Calculated properties

[HSE06 hybrid DFT] Hg3As4O12I2 in C2/c: calculated least direct gap = 2.27 eV, calculated band gap with spin-orbit coupling = 1.96 eV
[HSE06 hybrid DFT] thallium molybdate in C2: calculated least direct gap = 4.30 eV, calculated band gap with spin-orbit coupling = 3.94 eV
[HSE06 hybrid DFT] Sn2GeS3 in Pnma: calculated least direct gap = 1.61 eV, calculated band gap with spin-orbit coupling = 1.13 eV
[HSE06 hybrid DFT] NaGaSi2N4 in I-4: calculated least direct gap = 4.64 eV, calculated band gap with spin-orbit coupling = 4.12 eV, density = 4.03 g/cm³, energy above competing phases = 160 meV/atom